First-principles data

1. MnCo3 (space group R-3m): optB86b-vdW (remark: doubtful: it includes the strain energy of another functional's geometry) formation energy from the elements 0.2 eV/atom
2. monoclinic LaYFe2CGe2 (space group Cm), uniaxial ε_[100] = +1%, ε⊥ = 0: r2SCAN electronic DOS in a window of about ±0.2 eV centered on the Fermi energy 0.505 states/eV per atom, energy difference ΔE with respect to the unstrained lattice 1.160 meV atom⁻¹, uniaxial tensile stress (negative in compression) 2.253 GPa
3. hexagonal Hf3CdC2 (space group P6_3/mmc), +0.8% equibiaxial strain in (11-20): r2SCAN electronic DOS in a window of about ±0.4 eV centered on the Fermi energy 0.328 states/eV per atom, energy difference ΔE with respect to the unstrained lattice 2.021 meV atom⁻¹, direction-averaged in-plane stress σip (positive for tension) 2.484 GPa
4. PbCd4Se5 (space group Imm2), -1.5% uniaxial strain along [001]: TM CBM effective mass 0.70 m₀
5. rhombohedral Y4Au2InGa (space group R-3m): PBEsol V/N 23 Å³/atom
6. SnSi3S8 (space group C2): r2SCAN formation energy from the elements -0.7 eV/atom
7. trigonal Fr2HfH6 (space group P-3m1): PET-MAD-S 1.6+D3(BJ) (machine-learned potential) elastic modulus C44 8.70 GPa, Poisson's ratio νH in the Hill approximation 0.294, polycrystalline P-wave velocity 1.994 km/s, aggregate shear-wave velocity VS 1.077 km/s, θD from elastic constants 129.4 K
8. monoclinic Sb4Se2S3 (space group C2/c): r2SCAN+rVV10 (remark: doubtful: it includes the strain energy of another functional's geometry) formation energy from the elements -0.2 eV/atom
9. Ni9Al2Si (space group P4/mmm), at 3 GPa: PBEsol computed band gap 0.0 eV
10. monoclinic SrSnSe2 (space group Cm): MACE-MPA-0 (machine-learned potential) formation energy from the elements -1.3 eV/atom
11. MgLa2SnO6 (space group R-3): r2SCAN CBM effective mass 0.97 m₀
12. Ca4Zn2N2BiSb (space group P4/mmm), P4/mmm order with 0% unlike pairs: PET-OMAD-S (machine-learned potential) V/N 20 Å³/atom